Calculations on a two-dimensional structure of iron(III) chloride with PW91 (remark: not the ground state) yield a net magnetic moment of 1.24 μB per atom. Calculations on ordered Co<sub>2</sub>Sb<sub>0.75</sub>As<sub>0.25</sub> (No. 99) (ferromagnetic configuration) with DFT (LDA) yield a net magnetic moment of 0.44 μB per atom. With DFT-PBE, we obtain for Sr<sub>2</sub>RuZrO<sub>6</sub> (No. 87) a net magnetic moment of 0.20 μB per atom. With WC, we obtain for Al<sub>2</sub>CoCu (No. 123) (fixed Ti<sub>2</sub>CoCu cell) a net magnetic moment of 0.11 μB per atom. With DFT-PBEsol, we obtain for MnFe2Pd3 (Pmmm) (on the lattice of MnFe2Ni3) a net magnetic moment of 1.13 μB per atom. Calculations on CdCo2O3 (C2/m) (+2% biaxial strain in the (001) plane, other dimensions held) with DFT-PBE yield a net magnetic moment of 0.00 μB per atom. With DFT-PBEsol, we obtain for Mn3Fe3GaGe (P4mm) a net magnetic moment of 1.49 μB per atom. With DFT-PBEsol, we obtain for scandium chromite (No. 99) (at 3 GPa) a net magnetic moment of 0.59 μB per atom. With DFT (r2SCAN), we obtain for Na<sub>2</sub>MgCoF<sub>7</sub> (No. 74) a net magnetic moment of 0.00 μB per atom. With DFT (LDA), we obtain for MnFeNi<sub>6</sub> (No. 123) a net magnetic moment of 1.19 μB per atom. Calculations on Ta2CrN3 (P-6) with hybrid DFT (HSE06) yield a net magnetic moment of 0.23 μB per atom. With rSCAN, we obtain for Nb3TiO8 (C2/m) (remark: doubtful) a net magnetic moment of 0.17 μB per atom. Calculations on MnIr<sub>3</sub> (No. 63) (under biaxial strain of -2% in the (001) plane) with DFT-PBEsol yield a net magnetic moment of 0.00 μB per atom. Calculations on LiPt<sub>2</sub>CuO<sub>6</sub> (No. 155) with AM05 yield a net magnetic moment of 0.00 μB per atom. With DFT (r2SCAN), we obtain for LiFeNO<sub>4</sub> (No. 19) a net magnetic moment of 0.00 μB per atom. Calculations on CuCo<sub>5</sub>O<sub>8</sub> (No. 166) with PBE+U yield a net magnetic moment of 0.00 μB per atom. Calculations on HfTiV<sub>2</sub>O<sub>8</sub> (No. 44) (under biaxial strain of +0.8% in the (001) plane) with LAK yield a net magnetic moment of 0.17 μB per atom. Calculations on BVSe<sub>4</sub> (No. 65) (at 15 GPa) with DFT-PBE yield a net magnetic moment of 0.06 μB per atom. Calculations on NiVAsO<sub>6</sub> (No. 9) with r2SCAN+rVV10 yield a net magnetic moment of 0.22 μB per atom. With DFT-PBE, we obtain for CrFeAlSb (No. 4) ([001] axis strained uniaxially by +1%) a net magnetic moment of 0.99 μB per atom. With DFT-PBEsol, we obtain for RuCo (P3m1) a net magnetic moment of 0.52 μB per atom. With WC, we obtain for MnFePd<sub>6</sub> (No. 123) a net magnetic moment of 1.08 μB per atom. Calculations on Fe3Ge (Pm-3m) with DFT-PBEsol yield a net magnetic moment of 1.56 μB per atom. In the lab, it shows a saturation moment per atom of 1.65 μB (cubic L1_2 (ε1), 0 K). With PBE+U, we obtain for Sr5Cr2V3O14 (P1) a net magnetic moment of 0.38 μB per atom.